DFT results

[PBEsol ΔSCF on r²SCAN+rVV10 geometries] hydroxylated wurtzite ZnO(0001), with 5.6 bridging OH per nm², surface Zn atom (bonded to 3 O, and to Zn of the adsorbate; 1.4 Å below the adsorbate-free surface's top heavy atom) beside intact adsorbed ZnEt2, coverage 0.92 per nm² (remark: its lab check passed, but had no case like this; the slab has an unscreened polarization field; the slab's own field lowers the top's lines by roughly 0.2 eV against the substrate's; at best metastable, as a reacted form is lower; a bond of the surface opens): core-level Zn 2p3/2 binding-energy shift (relative to the substrate's own line) = 0.49 eV
[r²SCAN ΔSCF on r²SCAN+rVV10 geometries] Ag(111) (clean surface), Zn atom (in C2H5Zn; bonded to C, and to 3 Ag of the surface) of the adsorbed product of the step ZnEt2 → ZnEt* + Et*, coverage 0.87 per nm² (remark: not checked against measurements; the product may have lower forms): core-level Zn 2p3/2 binding-energy shift (relative to Zn bonded to 2 C in gaseous ZnEt2, after adding the adsorbate-free surface's work function) = -2.51 eV, initial-state part of the Zn 2p3/2 shift (relative to Zn bonded to 2 C in gaseous ZnEt2, after adding the adsorbate-free surface's work function) = 0.44 eV, final-state (screening) part of the Zn 2p3/2 shift (relative to Zn bonded to 2 C in gaseous ZnEt2, after adding the adsorbate-free surface's work function) = -2.95 eV
[RPBE ΔSCF on r²SCAN+rVV10 geometries] bare Ta(110), Zn atom (in C2H5Zn; bonded to C, and to 3 Ta of the surface) of reacted ZnEt2 (split into C2H5Zn (on Ta) and C2H5 (on Ta)), coverage 0.81 per nm² (remark: not checked against measurements; other products may be lower): core-level Zn 2p3/2 binding-energy shift (relative to Zn bonded to 2 C in gaseous ZnEt2, after adding the adsorbate-free surface's work function) = -2.48 eV